Au adatom on freestanding monolayer 1T-ZrSe2 / HSE06 hybrid DFT (remark: a charge is only barely stable; such values missed their lab check) / transition level above valence band (0/-1): 1.17 eV / transition level below conduction band (0/-1): 0.04 eV / transition level relative to the vacuum level (0/-1): -5.01 eV
corundum (Al2O3), Mg_Al center, lowest formation energy configuration for each q / DD-r2SCAN (remark: not checked against measurements) / transition level above valence band (+1/0): 1.23 eV / pressure coefficient of the transition level's height above the valence band (+1/0): -12 meV/GPa / pressure coefficient of the transition level's depth below the conduction band (+1/0): 62 meV/GPa
Si2N2O (space group No. 36), H_i–H_i center, lowest formation energy configuration for each q / r2SCAN meta-GGA (remark: the pair may not be bound; not checked against measurements) / transition level above valence band (+2/0): 1.03 eV / pressure coefficient of the transition level's height above the valence band (+2/0): 39 meV/GPa / pressure coefficient of the transition level's depth below the conduction band (+2/0): 27 meV/GPa
wurtzite BeO (space group P63mc), Ga on Be's site / G₀W₀@r2SCAN + r2SCAN relaxation energies (remark: an unsure finite-size correction; the host's gap may be too narrow; not converged with the cell's size; not checked against measurements) / transition level above valence band (-1/-3): 9.71 eV
fluorite CeO2, Cl_i center / DD-RSH-CAM (remark: a lower state may be missing; r2SCAN misplaces the host's 4f levels; this method missed its lab check) / transition level above valence band (+3/+1): 1.51 eV / transition level below conduction band (+3/+1): 3.62 eV / transition level above valence band (+1/-1): 2.04 eV / transition level below conduction band (+1/-1): 3.09 eV
gamma-InSe (space group R3m), H on Se's site, on the 3a site with 3 In neighbours at a mean 2.65 Å / G₀W₀@r2SCAN + r2SCAN+rVV10 relaxation energies (remark: not converged with the cell's size; not checked against measurements) / transition level above valence band (+1/-1): 0.85 eV
2H-WS2, La_W center / G₀W₀@r2SCAN + r2SCAN+rVV10 relaxation energies (remark: not converged with the cell's size; less sure for a partly filled d or f shell; a charge may not be stable; not checked against measurements) / transition level above valence band (-2/-3): 1.53 eV
ZrO2 (space group Pca21), Au on Zr's site / DD-RSH-CAM (remark: spin-orbit coupling matters here, and is left out; less sure for a partly filled d or f shell) / transition level above valence band (-2/-3): 3.87 eV / transition level below conduction band (-2/-3): 2.60 eV
tetragonal perovskite PbTiO3, P_i center / DD-RSH-CAM (remark: a lower state may be missing; this method missed its lab check) / transition level above valence band (+3/+2): 2.60 eV / transition level below conduction band (+3/+2): 1.28 eV / transition level above valence band (+2/-1): 2.83 eV / transition level below conduction band (+2/-1): 1.05 eV
wurtzite AlN (space group P63mc), Mo on Al's site, in its lowest form at each charge / HSE06 hybrid DFT (remark: the spin is unsure; not checked against measurements) / transition level above valence band (+1/0): 3.74 eV / pressure coefficient of the transition level's height above the valence band (+1/0): 1 meV/GPa / pressure coefficient of the transition level's depth below the conduction band (+1/0): 42 meV/GPa
rhombohedral YOF (space group R-3m), interstitial Mo / DD-RSH-CAM (remark: a lower state may be missing; less sure for a partly filled d or f shell; the carriers may be the host's own; a charge may not be stable; the host's gap may be too wide; this method missed its lab check) / transition level above valence band (+5/+4): 2.25 eV / transition level below conduction band (+5/+4): 6.28 eV
C on B's site in free-standing monolayer h-BN / r2SCAN+rVV10 + SOC (remark: such values missed their lab check) / transition level above valence band (+1/0): 2.47 eV / transition level relative to the vacuum level (+1/0): -3.57 eV
V-for-Mo substitution in freestanding monolayer 2H-MoSe2 / r2SCAN+rVV10 (remark: such values missed their lab check) / transition level above valence band (+1/0): -0.22 eV / transition level below conduction band (+1/0): 1.79 eV / transition level relative to the vacuum level (+1/0): -5.80 eV / transition level above valence band (0/-1): 0.50 eV / transition level below conduction band (0/-1): 1.07 eV / transition level relative to the vacuum level (0/-1): -5.08 eV
YAl3N4 (space group No. 8), B_i center, atomically ordered alloy / HSE06 hybrid DFT (remark: a lower state may be missing; a charge may not be stable; the host's gap may be too narrow; this method missed its lab check) / transition level above valence band (+1/0): 3.13 eV / transition level below conduction band (+1/0): 0.61 eV / transition level above valence band (0/-1): 3.19 eV / transition level below conduction band (0/-1): 0.55 eV
HfSiO4 (space group No. 141), P_i center / HSE06 hybrid DFT (remark: a lower state may be missing; the host's gap may be too narrow; this method missed its lab check) / transition level above valence band (+3/+1): 3.77 eV / transition level below conduction band (+3/+1): 3.45 eV / transition level above valence band (+1/-1): 4.36 eV / transition level below conduction band (+1/-1): 2.86 eV / transition level above valence band (-1/-3): 5.24 eV / transition level below conduction band (-1/-3): 1.97 eV
β-Si3N4, As_N center, N site surrounded by 3 Si atoms averaging 1.73 Å away, m_tot(q = +2) = 0 μB, m_tot(q = +1) = 1 μB / DD-r2SCAN (remark: one charge is never the lowest (negative U)) / transition level above valence band (+2/+1): 2.10 eV / transition level below conduction band (+2/+1): 4.85 eV
monoclinic Ga2O3, Te_O center, O site surrounded by 3 Ga atoms averaging 1.91 Å away, m_tot(q = +4) = 0 μB, m_tot(q = +3) = 1 μB / HSE06 hybrid DFT (remark: the same atoms are lower as another defect; one charge is never the lowest (negative U)) / transition level above valence band (+4/+3): 1.94 eV / transition level below conduction band (+4/+3): 2.27 eV
α-quartz SiO2 (space group No. 154), Cd_Si center, total magnetic moment 0 μB for q = 0 and 1 μB for q = -1 / HISS (remark: it has rearranged away from the named sites; this method missed its lab check) / transition level above valence band (0/-1): 3.42 eV / transition level below conduction band (0/-1): 5.56 eV
GeAsSe (space group No. 52), F_i center / DD-RSH-CAM (remark: a lower state may be missing; this method missed its lab check) / transition level above valence band (+1/-1): 1.24 eV / transition level below conduction band (+1/-1): 1.24 eV
missing Ge atom in free-standing puckered monolayer GeS / r2SCAN+rVV10 + SOC (remark: an unsure charge correction; such values missed their lab check) / transition level above valence band (+2/+1): -1.08 eV / transition level below conduction band (+2/+1): 3.04 eV / transition level relative to the vacuum level (+2/+1): -6.42 eV
Ge on Mo's site in free-standing monolayer 2H-MoTe2 / dielectric-dependent range-separated hybrid r2SCAN (remark: the defect holds the carrier little better than the perfect sheet does; a charge is only barely stable; such values missed their lab check) / transition level above valence band (-1/-2): 1.76 eV / transition level below conduction band (-1/-2): 0.14 eV / transition level relative to the vacuum level (-1/-2): -3.64 eV
Ca atom inserted into amorphous AlN, ensemble mean over amorphous models, lowest-energy site in each / HSE06 on r2SCAN geometries (remark: not checked against measurements; a learned potential made the glass; a charge between them is left out, as it didn't stay on the guest) / transition level above valence band (+2/0): 2.23 eV
cristobalite-like GeSe2 (space group No. 122), Sb_Ge center / r2SCAN+rVV10 with HSE06 band edges (remark: a charge may not be stable; this method missed its lab check) / transition level above valence band (+1/0): 1.05 eV / transition level below conduction band (+1/0): 1.32 eV / transition level above valence band (0/-1): 1.13 eV / transition level below conduction band (0/-1): 1.25 eV
GeSi3 (space group No. 115), Pt_Ge center, atomically ordered alloy / HSE06 hybrid DFT (remark: spin-orbit coupling matters here, and is left out; less sure for a partly filled d or f shell; a charge may not be stable; this method missed its lab check) / transition level above valence band (0/-1): 0.84 eV / transition level below conduction band (0/-1): 0.08 eV